Computed values

- 4H-SiC, N at an interstitial site neighboring a Ti-for-Si substitution, 4H, q = +2, Cs symmetry: PBEsol at r2SCAN's lattice N-C bond distance at the defect site 1.275 angstrom
- pristine Cu(111), N atom (bonded to 2 C and Sb, and to Cu of the surface; one of 2 alike) of intact adsorbed Sb(NMe2)3, at a coverage of 1.14/nm²: r2SCAN+rVV10 interatomic distance between bonded N and C atoms 1.46 angstrom, interatomic distance between bonded N and Sb atoms 2.36 angstrom, N–Cu bond length to the surface 2.02 angstrom, height h above the top non-H atom of the adsorbate-free slab 2.2 angstrom
- (111)-oriented bixbyite In2O3 with a bare surface, N atom (bonded to 2 C and Hf; one of 2 alike) of intact adsorbed Hf(NEtMe)4, at a coverage of 0.56/nm²: r2SCAN+rVV10 interatomic distance between bonded N and C atoms 1.46 angstrom, interatomic distance between bonded N and Hf atoms 2.10 angstrom, height h above the top non-H atom of the adsorbate-free slab 3.7 angstrom
- Ta2O5 (amorphous, 4.7 surface OH per nm²), N atom (bonded to 2 C and Si, and to Ta of the surface) of intact adsorbed SiMe3(NMe2), at a coverage of 0.79/nm²: r2SCAN+rVV10 (remark: one small patch, and a learned potential made the glass; the surface is metastable, as it has a lower form; at best metastable, as a reacted form is lower) interatomic distance between bonded N and C atoms 1.49 angstrom, interatomic distance between bonded N and Si atoms 1.81 angstrom, N–Ta bond length to the surface 2.60 angstrom, height h above the top non-H atom of the adsorbate-free slab -1.5 angstrom